Computed values

Formula  Space group  Functional  Remark  net spin moment [μ_B/atom]
Ca₂Pd₄As₃  P6̄2m, #189  r2SCAN  -  0.0
MgAg₃Sn  Cmcm, #63  r2SCAN  -  0.0
TaCo₆Al₅  Cmmm, #65  r2SCAN  -  0.0
KSbClF3  Pbca  PBE0  -  0.0
LaZnAl  C2/m, #12  r2SCAN  -  0.0
Fe₇Al(PO₄)₈  P1, #1  r2SCAN+U  the magnetic order is undecided  0.1
BiB₃₁N₃₂  Imm2, #44  HSE06+D3  the magnetic order is undecided  0.0
WRu6Al5  Cmmm  r2SCAN  -  0.0
NaTc₃As₂  C2/m, #12  r2SCAN  -  0.0
Th₅Os₂  C2/c, #15  r2SCAN+rVV10  -  0.0
TiSn₄O₁₀  P1̄, #2  r2SCAN  -  0.0
NaSc₃S₄  P6₃/mmc, #194  r2SCAN  -  0.0
V3TcB4  Imm2  r2SCAN  -  0.0
Y2FeCrO6  P21/c  r2SCAN  -  0.2
LaNi₂Ga₅  Immm, #71  r2SCAN  -  0.0
Sc₂Te₃  R3̄m, #166  r2SCAN+rVV10  -  0.0